Simulation summary

1. hydroxylated α-cristobalite SiO$_2$(101) with 4.9 single silanols per nm², reaction O-BCl2* + H → O-BCl* + HCl (ligand's removal by a hydrogen atom; following O-H* + BCl3 → O-BCl2* + HCl; the grafted B is bonded to one O of the surface), A = 1.63 nm² per surface cell: HSE06-D3(BJ)//r2SCAN+rVV10 (remark: not checked against measurements) activation barrier relative to the adsorbed state 0.96 eV, transition-state energy relative to the separated reactants 0.91 eV, E$_a$,rev (from adsorbed products) 0.63 eV, E$_a$,overall incl. desorption (largest energy increase from any state to a later one) 0.96 eV
2. Si(100)-(2×1), with one Cl on each dimer atom, etch step (*Si)2(*SiCl)GeCl → the surface without it + GeCl2(g) (GeCl2 leaving, with its neighbour's Cl; Ge in place of the reacting Si atom), 1.18 nm² cell: RPBE//r2SCAN+rVV10 (remark: r2SCAN+rVV10 missed its lab check on barriers; a spin crossing wasn't calculated; for the first to leave a perfect terrace; the products lie above the transition state; the saddle covers only part of the step) activation energy 3.50 eV